DFT results

Formula	Case	Theory	Remark	Result
clean Ru(0001)	C atom (bonded to F and 2 C, and to Ru of the surface; C-F 1.38 Å, C-C 1.47 to 1.50 Å, C-surface Ru 2.15 Å) of intact adsorbed hexafluorobutadiene, adsorbate coverage of 0.99 per nm²	r2SCAN ΔSCF on r2SCAN+rVV10 geometries	not checked against measurements	core-level C 1s binding-energy shift (relative to C bonded to 2 C and F in gaseous C4F6, after adding the adsorbate-free surface's work function) -3.63 eV; initial-state part of the C 1s shift (relative to C bonded to 2 C and F in gaseous C4F6, after adding the adsorbate-free surface's work function) -0.25 eV; final-state (screening) part of the C 1s shift (relative to C bonded to 2 C and F in gaseous C4F6, after adding the adsorbate-free surface's work function) -3.38 eV
low-density a-InGaZnO4 (ρ = 5.53 g/cm³)	In atom (with a share of the trapped electrons; neighbours O at 2.08, 2.12, 2.13 and 2.22 Å; nearest metal In at 2.88 Å; 3.37 Å from the defect) at interstitial H (charge -1; as a hydroxyl; nearest metals In at 2.5 Å, Ga at 2.5 Å, Ga at 2.6 Å, Zn at 2.6 Å and In at 3.1 Å)	r2SCAN ΔSCF	not checked against measurements; a learned potential made the glass; metals trap two of the electrons, and in HSE06 such forms are almost never as stable as charge +1; includes a lasting rearrangement of the glass; without the cell's charged background, about 0.2 eV higher per unit of positive charge	core-level In 3d binding-energy shift (relative to its element's mean in the defect-free film) -0.33 eV